DFT results

## Ba₆PtAg in Amm2
r²SCAN results
average DOS within approximately ±0.2 eV of the Fermi level: 1.033 states/eV per atom

## SnCu in R-3m
vdW-DF-cx results
average DOS within approximately ±0.2 eV of the Fermi level: 0.360 states/eV per atom
mean carrier speed at the Fermi energy: 12.43 10⁵ m/s
E − E(P63/mmc): 161.0 meV/atom

## TiIr₂Ga in Fm3̄m, in the MnIr₂Ga lattice
r²SCAN results
average DOS within approximately ±0.2 eV of the Fermi level: 1.222 states/eV per atom
mean carrier speed at the Fermi energy: 1.895 10⁵ m/s

## Nb2N in P42/mnm
HSE results
average DOS within approximately ±0.2 eV of the Fermi level: 0.533 states/eV per atom

## LiAl₃ in Cmmm
HSE results
average DOS within approximately ±0.2 eV of the Fermi level: 0.351 states/eV per atom
mean carrier speed at the Fermi energy: 10.73 10⁵ m/s

## HfNiCuIn in F4̄3m
DFT-LDA results
average DOS within approximately ±0.2 eV of the Fermi level: 0.400 states/eV per atom
mean carrier speed at the Fermi energy: 4.540 10⁵ m/s

## CaLaPt2As2 in P-3m1
HSE results
average DOS within approximately ±0.2 eV of the Fermi level: 0.184 states/eV per atom

## Ba₂CuSi in R3m
AM05 results
average DOS within approximately ±0.2 eV of the Fermi level: 0.770 states/eV per atom
mean carrier speed at the Fermi energy: 2.964 10⁵ m/s

## Mg₆Tl₂N in Fm3̄m
r²SCAN results
average DOS within approximately ±0.2 eV of the Fermi level: 0.410 states/eV per atom

## Zr₂CoSi₂ in C2/m, uniaxial strain ε = -2% along [100]
r²SCAN results
average DOS within approximately ±0.2 eV of the Fermi level: 0.649 states/eV per atom
strain energy Es: 4.413 meV/atom
applied uniaxial stress (σ > 0 for tension): -4.625 GPa

## La₃SbTe₂ in Immm
GGA-PBEsol results
average DOS within approximately ±0.2 eV of the Fermi level: 0.553 states/eV per atom
isotropic shear modulus μ (Hill approximation): 29.36 GPa
Young's modulus E in the Hill approximation: 75.81 GPa
Poisson's ratio from the Hill-averaged bulk and shear moduli: 0.291
longitudinal sound velocity vl (polycrystalline): 3.867 km s⁻¹
transverse elastic wave velocity in the polycrystal: 2.099 km s⁻¹

## W₂GaC in R3m, +2.4% biaxial strain parallel to (0001)
r²SCAN results
average DOS within approximately ±0.2 eV of the Fermi level: 0.539 states/eV per atom
mean carrier speed at the Fermi energy: 5.258 10⁵ m/s
average in-plane stress (tensile positive): 4.800 GPa